Computed values

At the r2SCAN+rVV10 level, the reaction Al-O + H2 → Al-H + H-O of one molecule with one Al-O bond in amorphous Zr2Al2O7 (at one 1.73 Å bond picked as typical, with the attacked Al bonded to 4 O, and the leaving O to 2 Al and 1 Zr at angles of 117° and 130° to the bond, at the transition state) (remark: a learned potential made the glass; other bonds change too; the attacked bond doesn't fully break) shows a separation between the Al under attack and the departing O of 1.81 Å, a r(Al_attacked–H_mol) for the molecule's attacking atom of 2.09 Å, a r(attacking H···transferred H) of 1.41 Å and a d(O_leaving–H_transferred) of 1.01 Å.